Computed values

Q: What does DFT-PBE give for Mg2CdPAs (P3m1)?
A: The unit cell dimension a is 4.247 Å and the unit-cell parameter c is 6.803 Å.